Calculated properties

Compound	Space group	System	Functional	Result
VNbO5	P21/m, monoclinic	no spin	r2SCAN+rVV10	formation energy per atom -2.68 eV atom⁻¹
Chevrel-phase MgMo3Se4	P-1	Se vacancy	r2SCAN, against HSE06's band edges	acceptor ionisation energy (E_A − E_V) 1.24 eV; depth of the defect's deepest level from the nearer band edge 0.68 eV
TaAsO5	C2	-	DFT-r2SCAN	G-modulus 40 GPa; Young's modulus E 90 GPa
HfLu2S5	C2/m, monoclinic	-	r2SCAN+D4	G-modulus 23 GPa; Young's modulus E 58 GPa
Y5Ge3	P63/mcm, hexagonal	(11-22) slab	DFT-r2SCAN	E_vac − E_F 3.24 eV
Hf4CaCN4	R-3m, rhombohedral	-	DFT-PBEsol	calculated density 11.30 g/cm3; energy above the convex hull of competing phases 2 meV/atom; density of states at the Fermi level 0.20 per eV per atom
Hf2TiO6	Pbca	-	DFT-r2SCAN	G-modulus 92 GPa; Young's modulus E 240 GPa
BiGa15As16	I-43m, cubic	-	DFT-r2SCAN	formation energy per atom -0.38 eV atom⁻¹
AlGaAuNiTh	P4/nmm, tetragonal	-	DFT-r2SCAN	magnetization M 0.00 μ_B/atom
AlLiCs2AsP	P-1, triclinic	-	r2SCAN+rVV10	G-modulus 10 GPa; Young's modulus E 24 GPa
AlGe2AsO8	C2/c, monoclinic	-	G0W0 from r2SCAN	quasi-particle gap from single-shot GW 4.91 eV
Zr16Mg8N24H	P1, triclinic	no spin	DFT-r2SCAN	atomic volume 11.4 Å³/atom
YSr2S3	I4/mmm, tetragonal	-	DFT-PBEsol	G-modulus 42 GPa; Young's modulus E 105 GPa
Ga2PtLa	Cmcm, orthorhombic	-	DFT-r2SCAN	B_0 89 GPa
cubic pyrochlore Ta2Ca2O7	-	-	r2SCAN+rVV10	B_0 166 GPa
IrLa3C4	C2/m, monoclinic	-	r2SCAN+rVV10	B_0 105 GPa